| crystal | symmetry | functional | remark | result | observed |
|---|---|---|---|---|---|
| FeN<sub>4</sub>H<sub>10</sub>S<sub>2</sub>O<sub>8</sub> | P-1, triclinic | hybrid DFT (HSE06) | - | calculated minimum direct band gap 4.22 eV | - |
| GaPt<sub>3</sub>B | P2<sub>1</sub>/m, monoclinic | DFT (r2SCAN) | - | absorption cross section per unit volume of a small sphere in water from 400 to 700 nm 15 μm²/μm³; absorption cross section per unit volume of a small sphere in water from 700 to 1350 nm 5.5 μm²/μm³ | - |
| Ru<sub>2</sub>FeCr | Amm2, orthorhombic | DFT (r2SCAN) | - | maximum ρλ over the transport axes 24.1 ×10⁻¹⁶ Ω m² | - |
| Mo<sub>3</sub>FrO<sub>8</sub> | P-3m1, trigonal | r2SCAN+U | - | calculated bandgap 2.4 eV | - |
| NbLa<sub>2</sub>CaO<sub>6</sub> | R-3, rhombohedral | DFT (r2SCAN) | - | ratio of bulk to shear moduli (K/G) 1.98; longitudinal sound velocity 5.77 km s⁻¹; transverse acoustic velocity 3.17 km s⁻¹; mean acoustic wave velocity 3.53 km s⁻¹; Debye temperature 434 K; κ<sub>ph</sub>,min 1.1 W/(m·K) | - |
| HoCd2 | P6/mmm | DFT (r2SCAN) | - | ε″ (interband, 0.5 eV) 18; ε″ (interband, 0.75 eV) 16; ε″ (interband, 1 eV) 19; ε″ (interband, 1.25 eV) 19; ε″ (interband, 1.5 eV) 21; ε″ (interband, 2 eV) 11 | - |
| TlIn2NpBr6 | R3 | r2SCAN+U | - | opposite-spin valence band edge below the VBM 0.37 eV; onset of opposite-spin states above the bottom of the conduction band 0.43 eV | - |
| In<sub>3</sub>NiLa | Pnma, orthorhombic | DFT (r2SCAN) | - | La 5d PDOS at E<sub>F</sub> (states/eV/La atom) 0.69; La 4f PDOS at E<sub>F</sub> (states/eV/La atom) 0.086; Ni 3d PDOS at E<sub>F</sub> (states/eV/Ni atom) 0.48; In 5s PDOS at E<sub>F</sub> (states/eV/In atom) 0.037; In 5p PDOS at E<sub>F</sub> (states/eV/In atom) 0.26 | - |
| KFeTiSe3 | P21/m | DFT (r2SCAN) | - | shortest Fe–Se bond length 2.39 Å; shortest Ti–Se bond length 2.55 Å; shortest K–Se bond length 3.27 Å | - |
| Ba3LaPt2O9 | C2/c | DFT (r2SCAN) | - | DOS at E<sub>F</sub> with SOC 0.38 per eV per atom | - |
| Zn3V2O8 | Cmce | DFT (r2SCAN) | - | m<sub>e</sub>* 4.00 m_0 | - |
| Pd<sub>3</sub>Rh<sub>2</sub>Fe<sub>3</sub> | Pmmm, orthorhombic | DFT (r2SCAN) | - | J<sub>s</sub> 1.36 T; spin polarization P at the Fermi energy -43 % | - |
| CoAm<sub>2</sub>S<sub>2</sub>O<sub>14</sub>Te<sub>2</sub> | P-1, triclinic | r2SCAN+U | - | principal component of the electric field gradient at the sulfur site 1.68 ×10²¹ V/m²; electric field gradient asymmetry η at the sulfur nucleus 0.33; magnitude of the S quadrupole coupling constant 2.82 MHz; highest S NQR frequency 1.43 MHz | - |
| Rb6OI2Cl2 | C2/m | r2SCAN+rVV10 | - | mean Bader atomic volume of rubidium 29.5 Å3; mean Bader atomic volume of oxygen 22.9 Å3; mean Bader atomic volume of iodine 61.2 Å3; mean Bader atomic volume of chlorine 39.5 Å3 | - |
| NaHF<sub>2</sub> | I4/mcm, tetragonal | DFT (r2SCAN) | - | basal-plane hole effective mass 2.9 m_0 | - |
| Li3Ce2AgS6 | C2/m | DFT (r2SCAN) | - | occupied S 3p band center relative to the valence band maximum -2.51 eV | - |
| La<sub>3</sub>BaS<sub>4</sub> | P6<sub>3</sub>/mmc, hexagonal | r2SCAN+rVV10 | - | unscreened free-electron (Drude) plasma energy 3.79 eV; smallest eigenvalue of the unscreened plasma frequency tensor 2.92 eV; lowest plasmon energy 2.04 eV; spectral width of the transmission window above the plasmon 0.00 eV; localized surface plasmon resonance quality factor −ε<sub>1</sub>/ε<sub>2</sub> at 633 nm 0.60; solar absorptance α<sub>s</sub> (opaque) 47 % | - |
| SrCu2SiS4 | I222 | hybrid DFT (HSE06) | - | calculated bandgap 1.9 eV | SrCu2SiS4 (trigonal): band gap = 3.4 eV |
| C<sub>2</sub>H<sub>6</sub>O<sub>2</sub>N<sub>4</sub> | P2<sub>1</sub>/c, monoclinic | r2SCAN+rVV10 | - | electron effective mass at 14° from [10−1] 1.2 m_0; electron effective mass at 9° from [101] 2.9 m_0; electron effective mass along b 9.6 m_0 | - |
| HgInUCl6 | P-31c | r2SCAN+rVV10 | - | largest sphere-integrated spin magnetic moment 1.15 Bohr magnetons | - |
| TaGdPb<sub>2</sub>O<sub>6</sub> | C2/m, monoclinic | hybrid DFT (HSE06) | - | calculated minimum direct band gap 3.17 eV; calculated E<sub>gap</sub> with SO coupling 2.67 eV | - |
| C<sub>16</sub>H<sub>20</sub>Br<sub>6</sub>N<sub>6</sub>O<sub>2</sub>Re | P-1, triclinic | r2SCAN+rVV10 | - | absolute value of the spin moment μ<sub>S</sub> at the Re site (SOC included) 1.92 Bohr magnetons; total spin magnetization with SOC 2.94 μB per formula unit | - |
| PtSr<sub>2</sub>Br<sub>8</sub> | C2/m, monoclinic | r2SCAN+rVV10 | - | m<sub>e</sub>* 0.85 m_0 | - |
| Hf3Fe8Zn | R3m | DFT (r2SCAN) | metallic, and in good metals electrons carry most of the heat | ratio of bulk to shear moduli (K/G) 1.98; longitudinal sound velocity 4.78 km s⁻¹; transverse acoustic velocity 2.63 km s⁻¹; mean acoustic wave velocity 2.93 km s⁻¹; Debye temperature 362 K; κ<sub>ph</sub>,min 0.96 W/(m·K) | - |